Computed values

compound & system & functional & remark & result \\
\hline
CH$_3$CH$_2$CH$_3$(ads) → CH$_3$CH$_2$CH$_2$(ads) + H(ads) on Si-terminated C54-phase TiSi$_2$(111) & - & harmonic transition-state theory on RPBE//rev-vdW-DF2 & - & base-10 logarithm of the per-site reverse rate constant in s⁻¹ at 300 °C and unit coverages 2.4; base-10 logarithm of the reactive sticking coefficient at 300 °C -18.7 \\
dissociation step *CNH → *NH + *C on the (100) facet of CoSi terminated by both Co and Si & - & harmonic transition-state theory on RPBE//rev-vdW-DF2 & the surface itself rearranges & base-10 logarithm of the per-site reverse rate constant in s⁻¹ at 300 °C and unit coverages 5.6 \\
H transfer from HCOOH* to hfac* to form Hhfac* and HCOO* on the Ru(0001) surface & Hhfac: hexafluoroacetylacetone (enol), hfac: hexafluoroacetylacetonate & harmonic transition-state theory on r2SCAN+rVV10//rev-vdW-DF2 & the same calculation in rev-vdW-DF2 missed its lab check on barriers & base-10 logarithm of the per-site reverse rate constant in s⁻¹ at 300 °C and unit coverages 7.2 \\
dissociation of adsorbed Mo(NH$_2$) into adsorbed Mo(NH) and H on Mo/N-terminated β-Mo$_2$N(001) & - & harmonic transition-state theory on rev-vdW-DF2 & this method missed its lab check on barriers; the program warned about an electronic state & base-10 logarithm of the per-site reverse rate constant in s⁻¹ at 300 °C and unit coverages 2.3 \\
scission of PF$_3$* into PF$_2$* and F* on the (011) face of PtSi terminated by Si (axes b < a < c) & - & harmonic transition-state theory on RPBE//rev-vdW-DF2 & - & base-10 logarithm of the per-site reverse rate constant in s⁻¹ at 300 °C and unit coverages -5.7; base-10 logarithm of the reactive sticking coefficient at 300 °C -10.6 \\
reaction CN* → C* + N* on Si-terminated CoSi2(111) precovered with 16.1 Si per nm² & in-plane cell area 1.12 nm² & harmonic transition-state theory on optB88-vdW//rev-vdW-DF2 & the same calculation in rev-vdW-DF2 missed its lab check on clean surfaces' barriers; the surface itself rearranges; the saddle has no imaginary mode on a rigid slab; the products may have a lower form, or attract & base-10 logarithm of the per-site reverse rate constant in s⁻¹ at 300 °C and unit coverages 7.7 \\
loss of one Cl atom from adsorbed SiBrCl to the surface, forming SiBr* and Cl*, on Si-terminated MoSi$_2$(112) in the tetragonal phase & - & harmonic transition-state theory on optB88-vdW//rev-vdW-DF2 & the same calculation in rev-vdW-DF2 missed its lab check on barriers; the surface itself rearranges & base-10 logarithm of the per-site reverse rate constant in s⁻¹ at 300 °C and unit coverages 7.6 \\
the reaction HF* → F* + H* on Mo(110) precovered with 7.1 F per nm² & 1.12 nm² cell & harmonic transition-state theory on rev-vdW-DF2 & this method missed its lab check on clean surfaces' barriers; the layer rearranges into a higher form than its reference, and a lower one may exist & base-10 logarithm of the per-site reverse rate constant in s⁻¹ at 300 °C and unit coverages -0.6 \\
Ir(CH$_2$CHCH$_2$)(CO)$_3$* + H* → Ir(CO)$_3$* + CH$_3$CHCH$_2$* on Ir(211) & - & harmonic transition-state theory on optB88-vdW//rev-vdW-DF2 & the same calculation in rev-vdW-DF2 missed its lab check on barriers; only an estimate, as no saddle converged & base-10 logarithm of the per-site reverse rate constant in s⁻¹ at 300 °C and unit coverages -6.1 \\
the reaction Nb(CH3)3Cl2* → Nb(CH3)2Cl2* + CH3* on Si-terminated NbSi2(10-12) & - & harmonic transition-state theory on RPBE//rev-vdW-DF2 & the surface itself rearranges & base-10 logarithm of the per-site reverse rate constant in s⁻¹ at 300 °C and unit coverages -3.3 \\
reaction CNH2* → NH2* + C* on Si-terminated TiSi(210) (axes b < c < a) & - & harmonic transition-state theory on rev-vdW-DF2 & this method missed its lab check on barriers; the surface itself rearranges & base-10 logarithm of the per-site reverse rate constant in s⁻¹ at 300 °C and unit coverages 0.4 \\
reaction Ti(CH$_3$NCH$_2$)* → Ti* + CH$_3$NCH$_2$* on Si/Ti-terminated Ti$_5$Si$_3$(0001) & - & harmonic transition-state theory on r2SCAN+rVV10//rev-vdW-DF2 & the same calculation in rev-vdW-DF2 missed its lab check on barriers; run without spin, with rev-vdW-DF2's change with spin added; the program warned about an electronic state & base-10 logarithm of the per-site reverse rate constant in s⁻¹ at 300 °C and unit coverages 9.4 \\
reaction of adsorbed Al(CH$_3$CH(CH$_2$)CH$_3$)2 with adsorbed RhF$_6$ to give adsorbed Al(CH$_3$CH(CH$_2$)CH$_3$)2F and RhF$_5$ on the Al/Rh-terminated (110) surface of RhAl & - & harmonic transition-state theory on r2SCAN+rVV10//rev-vdW-DF2 & the same calculation in rev-vdW-DF2 missed its lab check on barriers; further bonds break past the saddle & base-10 logarithm of the per-site reverse rate constant in s⁻¹ at 300 °C and unit coverages -23.4 \\
the reaction C2H4* → 2 CH2* on Si-terminated tetragonal WSi2(112) & - & harmonic transition-state theory on r2SCAN+rVV10//rev-vdW-DF2 & the same calculation in rev-vdW-DF2 missed its lab check on barriers; the surface itself rearranges & base-10 logarithm of the per-site reverse rate constant in s⁻¹ at 300 °C and unit coverages -1.6 \\
the reaction Co(CO)(NO)* → Co(CO)* + NO* on Co(0001) & - & harmonic transition-state theory on RPBE//rev-vdW-DF2 & - & base-10 logarithm of the per-site reverse rate constant in s⁻¹ at 300 °C and unit coverages 10.8 \\
reaction Ti(N(CH3)2)3(Cp)* → Ti(N(CH3)2)2(Cp)* + N(CH3)2* on Al-terminated γ-TiAl(110) & - & harmonic transition-state theory on RPBE//rev-vdW-DF2 & may include the slab's own magnetism & base-10 logarithm of the per-site reverse rate constant in s⁻¹ at 300 °C and unit coverages -4.3; base-10 logarithm of the reactive sticking coefficient at 300 °C -22.5 \\
adsorbed MoF$_5$ + adsorbed H → adsorbed MoF$_4$ + adsorbed HF on Si-terminated Mo$_3$Si(110) & - & harmonic transition-state theory on optB88-vdW//rev-vdW-DF2 & the same calculation in rev-vdW-DF2 missed its lab check on barriers; a bond is so stretched that an adsorbate may be little more than its pieces; a lower path, on which other bonds change too, may exist; a lower minimum than the products' lies just after the saddle & base-10 logarithm of the per-site reverse rate constant in s⁻¹ at 300 °C and unit coverages 4.3 \\
the reaction Al(CH3CH(CH2)CH3)3Cl* + RuCl3* → Al(CH3CH(CH2)CH3)2Cl* + Ru(CH3CH(CH2)CH3)Cl3* on Al-terminated RuAl(100) & - & harmonic transition-state theory on RPBE//rev-vdW-DF2 & the barrier may be far too high, as the path may not begin at the reactant's lowest pose; only an estimate, as no saddle converged & base-10 logarithm of the per-site reverse rate constant in s⁻¹ at 300 °C and unit coverages -1.9 \\
reaction HCl* → Cl* + H* on Al-terminated θ-CuAl2(001) precovered with 5.5 Cl per nm² & in-plane cell area 1.46 nm² & harmonic transition-state theory on r2SCAN+rVV10//rev-vdW-DF2 & the same calculation in rev-vdW-DF2 missed its lab check on clean surfaces' barriers & base-10 logarithm of the per-site reverse rate constant in s⁻¹ at 300 °C and unit coverages 0.1 \\
the reaction Al(CH3CH(CH2)CH3)2(Cp)* → Al(CH3CH(CH2)CH3)2* + (Cp)* on Al/Sc-terminated Al3Sc(111) & - & harmonic transition-state theory on RPBE//rev-vdW-DF2 & - & base-10 logarithm of the per-site reverse rate constant in s⁻¹ at 300 °C and unit coverages 1.1; base-10 logarithm of the reactive sticking coefficient at 300 °C -10.5 \\
surface reaction SiClI$_2$* → SiI$_2$* + Cl* on the Si-terminated MnP-type RhSi(011) surface (axes b < a < c) & - & harmonic transition-state theory on r2SCAN+rVV10//rev-vdW-DF2 & the same calculation in rev-vdW-DF2 missed its lab check on barriers; a reactant or product has no intact minimum & base-10 logarithm of the per-site reverse rate constant in s⁻¹ at 300 °C and unit coverages 4.7 \\
reaction C6H6* → CHCHCHCHCHCH* on Cu(111) & - & harmonic transition-state theory on RPBE//rev-vdW-DF2 & - & common logarithm of the rate constant of the back reaction in s⁻¹ at 300 °C 10.7; base-10 logarithm of the reactive sticking coefficient at 300 °C -31.4 \\
the reaction CHNC(CH3)NC* → CH3C(N)NC* + CH* on Al/Co-terminated CoAl(110) & - & harmonic transition-state theory on RPBE//rev-vdW-DF2 & the program warned about an electronic state & base-10 logarithm of the per-site reverse rate constant in s⁻¹ at 300 °C and unit coverages -2.4 \\
reaction Rh(MeCp)(chd)* → Rh(cyclo[CH2CHCHCHCHCH])(MeCp)* + H* on Rh(211) & chd: 1,3-cyclohexadiene & harmonic transition-state theory on optB88-vdW//rev-vdW-DF2 & the same calculation in rev-vdW-DF2 missed its lab check on barriers; a bond is so stretched that an adsorbate may be little more than its pieces; DFT didn't follow the whole path & base-10 logarithm of the per-site reverse rate constant in s⁻¹ at 300 °C and unit coverages -6.0 \\
surface step Al(CH$_3$)$_2$Cl$_2$* + TaCl$_4$* → Ta(CH$_3$)Cl$_4$* + Al(CH$_3$)Cl$_2$* on the aluminum-terminated (110) face of Al$_3$Ta & - & harmonic transition-state theory on RPBE//rev-vdW-DF2 & the saddle is only one stage's, and another may be higher; DFT didn't follow the whole path; further bonds break past the saddle & base-10 logarithm of the per-site reverse rate constant in s⁻¹ at 300 °C and unit coverages -5.4 \\